crystal & space group & case & functional & remark & result \\
\hline
hafnium oxide (HfO2) & Pca21, No. 29 & H_i center, spin state with total moment 1 μB for defect charge 0 and 0 μB for defect charge -1, metastable form of the defect at charge 0 & HISS + one-dimensional multiphonon theory with HSE06 coupling & one charge is never the lowest (negative U); from an extrapolated curve; other routes probably dominate; near or past the s-wave limit, so it only shows fast capture; such values missed their lab check badly, and real capture can be far faster & direct NMP hole capture cross section, 300 K, charge state -1 2.8e-16 cm² \\
IGZO (InGaZnO4) & P2/m, No. 10 & Pt_Ga center, cation-ordered cell, M = 1 μB at charge +2, M = 0 μB at charge +1 & DD-r2SCAN + one-dimensional multiphonon theory with HSE06 coupling & such values missed their lab check badly, and real capture can be far faster & direct NMP hole capture cross section, 300 K, charge state +1 1.6e-18 cm² \\
wurtzite gallium nitride & - & Ca_Ga–V_N, total spin moment of 1 μB in the +1 charge state and 0 μB in the 0 charge state & r2SCAN + one-dimensional multiphonon theory with HSE06 coupling & from an extrapolated curve; such values missed their lab check badly, and real capture can be far faster & direct NMP hole capture cross section, 300 K, charge state 0 2.1e-15 cm² \\
4H-SiC & P63mc & Cr on Si's site, on the quasi-cubic site of Si, net spin 2 μB at charge 0 and 3 μB at charge -1 & DD-r2SCAN + one-dimensional multiphonon theory with HSE06 coupling & from an extrapolated curve; such values missed their lab check badly, and real capture can be far faster & electron capture cross section by direct multiphonon emission at 300 K for the defect in charge state 0 1.2e-16 cm² \\
β-Si3N4 & P63/m & O on N's site, on the N site with 3 Si neighbours at a mean 1.73 Å, net spin 0 μB at charge +1 and 1 μB at charge 0 & HISS + one-dimensional multiphonon theory with HSE06 coupling & one charge is never the lowest (negative U); one vibration describes it poorly; from an extrapolated curve; other routes probably dominate; such values missed their lab check badly, and real capture can be far faster & electron capture cross section by direct multiphonon emission at 300 K for the defect in charge state +1 4.5e-18 cm² \\
diamond cubic silicon & - & Ni_Si center, total spin moment of 1 μB in the -1 charge state and 2 μB in the -2 charge state & DD-r2SCAN + one-dimensional multiphonon theory with HSE06 coupling & the spin is unsure; such values missed their lab check badly, and real capture can be far faster & electron capture cross section by direct multiphonon emission at 300 K for the defect in charge state -1 2.7e-17 cm² \\
beta-gallium oxide & C2/m, No. 12 & Ag_Ga center, at the Ga site with 6 O neighbors (average distance 2.00 Å), spin moment 1 μB in the +1 charge state and 2 μB in the 0 charge state & HSE06 + one-dimensional multiphonon theory & other routes probably dominate; depends on where the coupling is taken; such values missed their lab check badly, and real capture can be far faster & electron capture cross section by direct multiphonon emission at 300 K for the defect in charge state +1 5.5e-23 cm²; electron capture cross section by direct multiphonon emission at 150 K for the defect in charge state +1 7.2e-24 cm²; electron capture cross section by direct multiphonon emission at 450 K for the defect in charge state +1 7.2e-22 cm²; electron trapping coefficient at 300 K via direct multiphonon emission, trap charge state +1 prior to capture 1.2e-15 cm³/s; thermal activation energy of σ_n near 300 K, electron capture at q = +1 0.14 eV \\